DFT results

RPBE on rescaled rev-vdW-DF2 geometries gives W in place of one Ti atom 4.5 Å below the Ti(0001) surface (remark: the same calculation in rev-vdW-DF2 missed its lab check on pure metals; magnetic, but relaxed without spin) a formation energy of substitutional W on the Ti site (referenced to the elemental solids) of 0.69 eV.
rev-vdW-DF2 gives a single N_Ir defect on a site 2.2 Å under the stepped (211) surface of Ir (relaxed N position: off-site) (remark: this method missed its lab check on pure metals; metastable, as the impurity lies over 1 eV lower away from the site) a N-on-Ir defect formation energy E$_f$ (chemical potentials: gas-phase NH$_3$ − 3/2 H$_2$ for N, elemental solid for Ir) of 3.84 eV and a seg. energy (ref. like site at depth 4.6 Å, negative favors this site) of -0.67 eV.
BEEF-vdW on rescaled rev-vdW-DF2 geometries gives P in place of one Mo atom 1.5 Å below the Si-terminated Mo3Si(110) surface (P relaxes off the site) (remark: the same calculation in rev-vdW-DF2 missed its lab check on pure metals) a P-on-Mo defect formation energy E$_f$ (chemical potentials: gas-phase PH$_3$ − 3/2 H$_2$ for P, elemental solid for Mo) of 0.15 eV and a seg. energy (ref. like site at depth 4.1 Å, negative favors this site) of -0.71 eV.
r²SCAN+rVV10 on rescaled rev-vdW-DF2 geometries predicts that B_Ru in RuAl(110) (Al/Ru-terminated, site depth 4.2 Å) (relaxed B position: off-site) (remark: the same calculation in rev-vdW-DF2 missed its lab check on pure metals; the slab may have a lower magnetic state) has a B-on-Ru defect formation energy E$_f$ (chemical potentials: gas-phase BH$_3$ − 3/2 H$_2$ for B, elemental solid for Ru) of 1.33 eV.
RPBE on rescaled rev-vdW-DF2 geometries predicts that the Co/Si-terminated (110) face of CoSi$_2$ with one tin atom substituted at a top-layer cobalt site (relaxed Sn position: off-site) (remark: the same calculation in rev-vdW-DF2 missed its lab check on pure metals) has a substitution energy (Sn taken from solid α-Sn, Co returned to ferromagnetic solid Co) of 0.60 eV and a seg. energy (ref. like site at depth 3.8 Å, negative favors this site) of -3.18 eV.
r²SCAN+rVV10 on rescaled rev-vdW-DF2 geometries gives Cu in place of one Ir atom 3.5 Å below the Si-terminated IrSi(011) surface (axes b < a < c) (remark: the same calculation in rev-vdW-DF2 missed its lab check on pure metals) a formation energy of substitutional Cu on the Ir site (referenced to the elemental solids) of 0.78 eV.
r²SCAN+rVV10 on rescaled rev-vdW-DF2 geometries gives the W_Mo defect 2.5 Å below the Mo(111) surface (remark: the same calculation in rev-vdW-DF2 missed its lab check on pure metals) a formation energy of substitutional W on the Mo site (referenced to the elemental solids) of 0.04 eV and a seg. energy (ref. like site at depth 5.2 Å, negative favors this site) of 0.01 eV.
BEEF-vdW on rescaled rev-vdW-DF2 geometries predicts that In_Al in CuAl$_2$(001) (θ phase, Al termination, depth 2.3 Å) (remark: the same calculation in rev-vdW-DF2 missed its lab check on pure metals) has an In-on-Al defect formation energy E$_f$ (chemical potentials: gas-phase InH$_3$ − 3/2 H$_2$ for In, elemental solid for Al) of -1.21 eV and a seg. energy (ref. like site at depth 4.7 Å, negative favors this site) of 0.06 eV.
RPBE on rescaled rev-vdW-DF2 geometries predicts that O in place of one Si atom in the top plane of the Ru/Si-terminated CsCl-type RuSi(110) surface (O relaxes off the site) (remark: the same calculation in rev-vdW-DF2 missed its lab check on pure metals; metastable, as the impurity lies lower away from the site) has a reaction energy for substituting O for Si, consuming H$_2$O(g) and releasing H$_2$(g) and Si(s) of 2.27 eV and a seg. energy (ref. like site at depth 4.2 Å, negative favors this site) of -1.58 eV.
RPBE on r²SCAN geometries gives Cu on Ni's site in amorphous Ni60Nb40 (mean over sites) (remark: not checked against measurements; a learned potential made the glass; only 2 sites gave a value) an E$_{sub}$ with μ_Cu and μ_Ni set to the bulk elements of 0.58 eV.
r²SCAN+rVV10 on rescaled rev-vdW-DF2 geometries gives F in place of one N atom 2.1 Å below the TiN(100) surface (remark: the same calculation in rev-vdW-DF2 missed its lab check on pure metals; magnetic, but relaxed without spin) a substitution energy (F taken from gaseous HF minus ½ H2, N returned to gaseous NH3 minus 3/2 H2) of 2.41 eV and a seg. energy (ref. like site at depth 4.3 Å, negative favors this site) of 0.68 eV.
RPBE on rescaled rev-vdW-DF2 geometries predicts that Cu in place of one Co atom 4.0 Å below the ferromagnetic Co(0001) surface (remark: the same calculation in rev-vdW-DF2 missed its lab check on pure metals) has a substitution energy ΔE$_{sub}$ (Cu source: solid Cu, Co sink: bulk ferromagnetic Co) of 0.45 eV.
RPBE on rescaled rev-vdW-DF2 geometries gives one B-for-Si substitution 4.4 Å deep in tetragonal MoSi$_2$(112) with Si termination (remark: the same calculation in rev-vdW-DF2 missed its lab check on pure metals) a B-on-Si defect formation energy E$_f$ (chemical potentials: gas-phase BH$_3$ − 3/2 H$_2$ for B, elemental solid for Si) of 0.97 eV.
RPBE on rescaled rev-vdW-DF2 geometries gives substitutional Ga at the Al site 4.9 Å below the Al/Sc-terminated Al$_3$Sc(111) surface (remark: the same calculation in rev-vdW-DF2 missed its lab check on pure metals) a Ga-on-Al defect formation energy E$_f$ (chemical potentials: gas-phase GaH$_3$ − 3/2 H$_2$ for Ga, elemental solid for Al) of -1.24 eV.
BEEF-vdW on rescaled rev-vdW-DF2 geometries gives Ni in place of one Ru atom 4.2 Å below the Ru(0001) surface (remark: the same calculation in rev-vdW-DF2 missed its lab check on pure metals) an E$_f$(Ni_Ru) referenced to solid Ru and FM bulk Ni of 0.32 eV.
r²SCAN gives Mo on W's site in amorphous W2N (mean over sites) (remark: not checked against measurements; a learned potential made the glass) an E$_{sub}$ with μ_Mo and μ_W set to the bulk elements of -0.17 eV.
rev-vdW-DF2 gives Al in place of one Ni atom in the top plane of the ferromagnetic Ni(111) surface (remark: this method missed its lab check on pure metals) a substitution energy ΔE$_{sub}$ (Al source: solid Al, Ni sink: bulk ferromagnetic Ni) of -1.77 eV and a seg. energy (ref. like site at depth 4.0 Å, negative favors this site) of -0.24 eV.
rev-vdW-DF2 predicts that substitutional Ti at a top-layer Al site of the Al-terminated γ-TiAl(110) surface (reference cell for Miller indices: 4 atoms) (remark: this method missed its lab check on pure metals) has a formation energy of substitutional Ti on the Al site (referenced to the elemental solids) of 1.02 eV and a seg. energy (ref. like site at depth 5.5 Å, negative favors this site) of 0.10 eV.
BEEF-vdW on rescaled rev-vdW-DF2 geometries predicts that Br in place of one Si atom 4.4 Å below the Co/Si-terminated CoSi(100) surface (remark: the same calculation in rev-vdW-DF2 missed its lab check on pure metals; the clean slab may be magnetic) has an energy to replace one silicon atom with bromine, referred to gaseous HBr less half a molecule of H$_2$ and to solid silicon of 5.45 eV.
RPBE on rescaled rev-vdW-DF2 geometries predicts that Cu_Ta in ε-TaN(10$\bar{1}$1) (N termination, site depth 0.9 Å) (remark: the same calculation in rev-vdW-DF2 missed its lab check on pure metals) has a formation energy of substitutional Cu on the Ta site (referenced to the elemental solids) of 2.10 eV and a seg. energy (ref. like site at depth 3.3 Å, negative favors this site) of -1.43 eV.
RPBE on rescaled rev-vdW-DF2 geometries gives the Ta_Rh defect 2.2 Å below the Rh(111) surface (remark: the same calculation in rev-vdW-DF2 missed its lab check on pure metals) a formation energy of substitutional Ta on the Rh site (referenced to the elemental solids) of -2.63 eV and a seg. energy (ref. like site at depth 4.3 Å, negative favors this site) of -0.56 eV.
rev-vdW-DF2 gives Al in place of one Ni atom 4.0 Å below the Ni/Si-terminated NiSi(111) surface (axes b < a < c) (remark: this method missed its lab check on pure metals) a substitution energy ΔE$_{sub}$ (Al source: solid Al, Ni sink: bulk ferromagnetic Ni) of 1.89 eV.
r²SCAN+rVV10 on rescaled rev-vdW-DF2 geometries gives a single F-for-Ni substitution 1.4 Å under the terminating Al plane of NiAl(100) (relaxed F position: off-site) (remark: the same calculation in rev-vdW-DF2 missed its lab check on pure metals; the clean slab may be magnetic; metastable, as the impurity lies over 1 eV lower away from the site) a substitutional defect formation energy E$_f$ (F source: gaseous HF − ½ H$_2$, Ni sink: ferromagnetic solid Ni) of 1.57 eV.
RPBE on rescaled rev-vdW-DF2 geometries predicts that the Al-terminated Al$_3$Ta(110) slab with one Ag atom substituted for Al in its uppermost atomic plane (remark: the same calculation in rev-vdW-DF2 missed its lab check on pure metals) has a formation energy of substitutional Ag on the Al site (referenced to the elemental solids) of 0.40 eV and a seg. energy (ref. like site at depth 5.3 Å, negative favors this site) of -0.60 eV.
BEEF-vdW on rescaled rev-vdW-DF2 geometries predicts that O in place of one Co atom 2.1 Å below the Al/Co-terminated CoAl(110) surface (O relaxes off the site) (remark: the same calculation in rev-vdW-DF2 missed its lab check on pure metals; metastable, as the impurity lies over 1 eV lower away from the site) has a formation energy of substitutional O from gaseous H$_2$O, yielding H$_2$ gas and ferromagnetic bulk Co of 1.60 eV and a seg. energy (ref. like site at depth 4.1 Å, negative favors this site) of -0.37 eV.
r²SCAN+rVV10 on rescaled rev-vdW-DF2 geometries predicts that Si in place of one W atom 4.4 Å below the W(110) surface (remark: the same calculation in rev-vdW-DF2 missed its lab check on pure metals) has a formation energy of substitutional Si on the W site (referenced to the elemental solids) of 0.53 eV.
r²SCAN+rVV10 on rescaled rev-vdW-DF2 geometries gives substitutional O on one Sc site 4.8 Å below the Sc-terminated ScSi(010) surface (axes c < a < b, O relaxes off the site) (remark: the same calculation in rev-vdW-DF2 missed its lab check on pure metals) a reaction energy for substituting O for Sc, consuming H$_2$O(g) and releasing H$_2$(g) and Sc(s) of 2.32 eV.
r²SCAN+rVV10 on rescaled rev-vdW-DF2 geometries gives a single Ti_Si defect 4.4 Å beneath the Si-terminated (111) surface of C54-TiSi$_2$ (a < b < c setting) (remark: the same calculation in rev-vdW-DF2 missed its lab check on pure metals; the clean surface is partly reconstructed) a formation energy of substitutional Ti on the Si site (referenced to the elemental solids) of 0.75 eV.
rev-vdW-DF2 predicts that Ti in place of one Si atom 1.9 Å below the Si-terminated TaSi2(10-12) surface (remark: this method missed its lab check on pure metals) has a formation energy of substitutional Ti on the Si site (referenced to the elemental solids) of 0.96 eV and a seg. energy (ref. like site at depth 4.2 Å, negative favors this site) of 0.04 eV.
rev-vdW-DF2 gives substitutional Zn on the Rh site 0.8 Å below the Si-terminated (011) surface of MnP-type RhSi (axes chosen so that b < a < c) (remark: this method missed its lab check on pure metals) a formation energy of substitutional Zn on the Rh site (referenced to the elemental solids) of 1.35 eV and a seg. energy (ref. like site at depth 3.3 Å, negative favors this site) of -0.47 eV.
RPBE on r²SCAN geometries gives Sb-for-Ta substitution in amorphous Ta$_{36}$Si$_{14}$N$_{50}$ (site-averaged) (remark: not checked against measurements; a learned potential made the glass; the glass settled further at some sites; only 1 site gave a value) an E$_{sub}$ with μ_Sb and μ_Ta set to the bulk elements of 3.64 eV.
BEEF-vdW on rescaled rev-vdW-DF2 geometries gives the Sb_Cu defect 3.7 Å below the Cu(110) surface (remark: the same calculation in rev-vdW-DF2 missed its lab check on pure metals) a Sb-on-Cu defect formation energy E$_f$ (chemical potentials: gas-phase SbH$_3$ − 3/2 H$_2$ for Sb, elemental solid for Cu) of -0.73 eV.